compound & system & functional & remark & result \\
\hline
substitutional C on one Si site 5.1 Å below the Si-terminated PtSi(011) surface & off-site relaxation of C, indices for a cell with b < a < c & rev-vdW-DF2 & this method missed its lab check on pure metals & substitution energy (C taken from gaseous CH4 minus 2 H2, Si returned to solid Si) 4.95 eV \\
gas-phase reaction YFCl2 → YCl2 + F & - & CCSD(T)//PBE0-D3(BJ) & not checked against measurements & bond dissociation enthalpy at 298 K 657.2 kJ/mol \\